formula & space group & system & functional & result \\
\hline
Li2CaSiO4 & P3121 & - & MACE-MPA-0 (machine-learned potential) & Hill shear modulus 53.48 GPa; VRH Young's modulus 131.6 GPa; elastic stiffness constant C11 136.5 GPa; elastic stiffness constant C12 38.61 GPa; elastic stiffness constant C13 49.81 GPa; elastic stiffness constant C33 196.9 GPa \\
thortveitite-type Mn2V2O7 & - & uniaxial strain ∥ [100]: +1.5% & DFT-PBE & net magnetic moment μ 0.9 μB/atom \\